Calculated properties

r²SCAN run on In4Ni2Tm3 [P-6] finished: heat of formation = -0.59 eV atom⁻¹
r2SCAN+rVV10 run on La4CaN4H [I4/m] finished: heat of formation = -1.38 eV atom⁻¹
r²SCAN run on Fe3Pd2CuSb3 [Cmme] finished: theoretical bandgap = 0.00 eV
r²SCAN run on Hf4MoC3N2 [R-3m] finished: crystallographic density Dx = 12.41 g/cc, decomposition energy (negative if stable) = 44 meV atom⁻¹, cohesive energy = 7.59 eV atom⁻¹, DOS at the Fermi level = 0.22 per eV per atom
r²SCAN run on TiK2F6 [P63mc] finished: crystallographic density Dx = 2.97 g/cc, decomposition energy (negative if stable) = 11 meV atom⁻¹, cohesive energy = 4.82 eV atom⁻¹; vs lab value: TiK2F6 (P-3m1): density 3.012 g/cm³ (relative density)
r2SCAN+rVV10 run on (001) Nb2TeSe2O13 surface [C2] finished: VBM depth below vacuum (semi-local functional) = 8.89 eV, electron affinity at the semilocal level = 6.99 eV
VASP (PBEsol with hybrid band edges) run on 4H-SiC sample with 10^19.55 gallium impurity atoms per cubic centimeter, grown at an anion share of 1 and a temperature of 1900 °C finished: log₁₀ of the free-hole density nh in cm⁻³ = 15.70, compensating charge density (log10 of the value in cm⁻³) = 16.96, dopant supersaturation = 0.422 eV
GGA-PBE run on HO–Si–Si–NH2 surface dimer finished: strain and crowding energy E_strain+crowding = 0.06 eV per dimer, ionisation energy = 3.94 eV
r2SCAN+rVV10 run on (001) Pd3SrCsSb3 surface [Pmmm], another cut (remark: perhaps lowered by a distortion) finished: surface energy per unit area = 0.49 J m-2
r²SCAN run on CaPtZnSi2 [I4mm], no spin finished: atomic volume = 18.1 A^3/atom
r2SCANh run on Na2Ba4V2O11 [P-1] finished: theoretical bandgap = 3.61 eV
VASP (PBEsol with hybrid band edges) run on Li-doped CuBr (10^15.1 cm⁻³) grown at 280 °C with an anion share of 0.86 (remark: a lower limit) finished: solid solubility as log10(atoms/cm³) = 21.50
Our DFT code (PBEsol) run on 20 nm of Si with 4×10²⁰ cm⁻³ As on 1×10¹⁸ cm⁻³ Ga, after 0.02 s at 1250 °C finished: amount of drive-in = 4.35 nm, sheet resistance Rs = 281 Ω/sq, dopant roll-off at the junction = 0.562 nm/decade, active surface doping concentration = 22.2 10¹⁹ cm⁻³
VASP (PBEsol with hybrid band edges) run on Zn-doped GaAs (10^19.15 cm⁻³) grown at 800 °C with an anion share of 0.5 finished: log₁₀ of the free-hole density nh in cm⁻³ = 19.15, compensating charge density (log10 of the value in cm⁻³) = 15.57, solid solubility as log10(atoms/cm³) = 19.91, dopant supersaturation = -0.328 eV
evGW0 from PBE run on α-HfNI finished: smallest direct gap from eigenvalue self-consistent GW0 = 3.31 eV
r²SCAN run on Cs2Al2Sb2O7 [P-3m1] finished: position of the hole polaron level relative to the valence band edge = 1.61 eV, STH binding energy = 0.68 eV